Task: estimate the LDA result for Mo1 N2 Ru1 (space group R3̄m, rhombohedral) (at 8 GPa).
Answer: electronic DOS in a window of about ±0.2 eV centered on the Fermi energy 0.654 states/eV per atom and mean carrier speed at the Fermi energy 4.862 10⁵ m/s

Task: estimate the GGA-PBEsol result for Au1 Ce1 Sn1 (space group P6₃mc, hexagonal) (+2% uniaxial strain along [0001], other dimensions held) (remark: doubtful).
Answer: electronic DOS in a window of about ±0.2 eV centered on the Fermi energy 2.119 states/eV per atom